Task: estimate the PET-OMat-S (machine-learned potential) result for Lu2NS (P63/mmc, no. 194) (remark: without LO-TO splitting).
Answer: maximum zone-center phonon frequency (no LO-TO splitting) 385 cm-1

Task: estimate the r²SCAN result for Mg2Cd3S3Te2 (R3m) (+1.6% uniaxial strain along [11-20], other dimensions held) (remark: without LO-TO splitting).
Answer: maximum zone-center phonon frequency (no LO-TO splitting) 362 cm-1

Task: estimate the r²SCAN result for Cs2SnBrCl3I2 (Fmm2) (+1% biaxial strain in the (100) plane) (remark: without LO-TO splitting).
Answer: maximum zone-center phonon frequency (no LO-TO splitting) 276 cm-1

Task: estimate the PET-OMat-S (machine-learned potential) result for ordered Ta0.5Nb0.5Rh2Al3 (I4/mmm, no. 139) (remark: without LO-TO splitting).
Answer: maximum zone-center phonon frequency (no LO-TO splitting) 372 cm-1

Task: estimate the r²SCAN result for Ga5AlP4As2 (Pmm2, no. 25) (remark: without LO-TO splitting).
Answer: maximum zone-center phonon frequency (no LO-TO splitting) 436 cm-1

Q: What does HSEsol give for LaNiCu2 (R3m, no. 160) (remark: without LO-TO splitting)?
A: The maximum zone-center phonon frequency (no LO-TO splitting) is 238 cm-1.

Task: estimate the HSE06 result for CdPbGeO4 (Pmc21, no. 26) (remark: without LO-TO splitting).
Answer: maximum zone-center phonon frequency (no LO-TO splitting) 585 cm-1

Task: estimate the PBEsol result for Pd3CuGa2 (P4/mmm, no. 123) (remark: without LO-TO splitting).
Answer: maximum zone-center phonon frequency (no LO-TO splitting) 206 cm-1

Task: estimate the HSE06 result for TiTe3 (P4/mmm) (remark: without LO-TO splitting).
Answer: maximum zone-center phonon frequency (no LO-TO splitting) 174 cm-1

Q: What does PET-MAD-S 1.6+D3(BJ) (machine-learned potential) give for ScZn3AlO6 (R3m, no. 160) (remark: without LO-TO splitting)?
A: The maximum zone-center phonon frequency (no LO-TO splitting) is 737 cm-1.

Task: estimate the PET-OMAD-S (machine-learned potential) result for Cu4TiTe4 (I-42m, no. 121) (remark: without LO-TO splitting).
Answer: maximum zone-center phonon frequency (no LO-TO splitting) 273 cm-1

Q: What does HSE06+D3(BJ) give for WSTe (P-6m2, no. 187) (remark: without LO-TO splitting)?
A: The maximum zone-center phonon frequency (no LO-TO splitting) is 436 cm-1.